Calculated properties

Crystal; System; Method; Remark; Electron affinity from the bulk CBM, averaged over both surfaces [eV]
freestanding (100)-oriented ZrO₂ thin film 2 cation layers thick, cut from the ferroelectric orthorhombic Pca2_1 phase; polar axis along c, 2 H₂O adsorbed on each surface per 26 Å² cell; HSE06 on r²SCAN+rVV10 geometries; "not checked against measurements; sensitive to the arrangement of H; the k-mesh can miss a band edge"; 1.37